Compound	Symmetry	System	Functional	Remark	Substitution energy E_sub [eV]
calcium titanium palladium antimonide (Ca2TiPd3Sb4)	C222, #21	Sb-site Sn (site 1 of 3), 1 in 12	PET-OMat-S (machine-learned potential)	-	-0.1
HfZrS2Se2	-	S-site As (next to 2 Hf and 1 Zr) in a sheet, 1 in 12	HSE06	doubtful: it includes the strain energy of another functional's geometry	3.0